How well do first-principles methods describe Ti3SnC2 (P63/mmc)?

Young's modulus: calculated: DFT-LDA 313 GPa | experiment: 245 GPa (312 MAX phase, 298 K, mean over grain orientations, nanoindentation)
Density: calculated: DFT-LDA 6.27 g/cm³ | experiment: 5.95 g/cm³ (theoretical density from lattice parameters)